Computed values

- KNdO3Pd (space group C2/m): r2SCAN meta-GGA largest phonon frequency in the Brillouin zone 725 cm⁻¹, frequency of the uppermost LO branch as q → 0 725 cm⁻¹, phonon band centre 268 cm⁻¹, θ_D (from mean phonon frequency) 513 K, width of the largest phonon bandgap 48 cm⁻¹, zero-point energy correction 49.8 meV/atom
- monoclinic CaO6Sr2W, valence-band holes: HSE06 with spin–orbit coupling (remark: The holes are so heavy that they may hop rather than move in bands, which the calculation assumes) thermopower at 600 K for a doping level of 1e+18 cm⁻³ 869 μV/K, thermopower at 600 K for a doping level of 1e+19 cm⁻³ 670 μV/K, thermopower at 600 K for a doping level of 1e+20 cm⁻³ 472 μV/K, thermopower at 600 K for a doping level of 1e+21 cm⁻³ 273 μV/K
- CoLaNaO6W (space group P2_1), for T = 600 K: r²SCAN+U median mean free path of heat-carrying phonons 14 nm, median velocity of the phonons responsible for heat conduction 2.7 km/s, thermal-conductivity-weighted median phonon lifetime 4.4 ps
- alpha-ThSi2-type LaSi2 (space group I41/amd): r2SCAN meta-GGA a-axis resistivity at 300 K 22 μΩ cm, ρ (I ∥ c) at 300 K 24 μΩ cm [experiment: resistivity = 236 μΩ cm (tetragonal), resistivity = 274 μΩ cm (298 K)]